First-principles data

tetragonal BaLaBi in I4/mmm, no. 139
functional: MACE-MPA-0 (machine-learned potential)
frequency of the lowest Γ-point optical mode (negative values denote imaginary frequencies): 42.29 cm-1

tetragonal YAuCuSi2 in I-4m2, no. 119, (100) face, slab thickness = 6.1 Å
functional: r²SCAN
specific surface energy: 1.52 J/m^2

Ca4Cu in Pm-3m, neutral Ca interstitial, 40-atom cell
functional: HSE
remark: doubtful: the cells may differ in a second way, such as a distortion that only some of them made, so their differences needn't come from the stated change
D(E) averaged from about 0.4 eV below to about 0.4 eV above E_F: 0.768 states/eV per atom

monoclinic In6Ga2Bi in C2/m, no. 12, (010) face, slab thickness = 7.0 Å
functional: DFT-LDA
vacuum work function: 4.19 eV

monoclinic Sn3Ge2 in Cm, no. 8, neutral tin vacancy (site 2 of 6), simulation box of 30 atoms
functional: r²SCAN
average outward displacement of the defect's nearest neighbors: -0.661 Å
maximum host-atom displacement: 2.374 Å

monoclinic W2CoNi in C2/m, no. 12, (010) face, slab thickness = 4.2 Å
functional: GGA-PBEsol
D(E) averaged from about 0.2 eV below to about 0.2 eV above E_F: 1.032 states/eV per atom
spin polarisation near the Fermi level: -23.00 %
maximum atom-resolved spin moment: 0.923 μ_B

tetragonal Hf8Sn in I4/mmm, no. 139, (101) face, slab thickness = 7.8 Å
functional: WC
D(E) averaged from about 0.2 eV below to about 0.2 eV above E_F: 1.327 states/eV per atom

FeAl5 in P21/m, neutral Al vacancy (site 3 of 4), 36-atom cell
functional: r²SCAN
average outward displacement of the defect's nearest neighbors: -0.046 Å
maximum host-atom displacement: 0.181 Å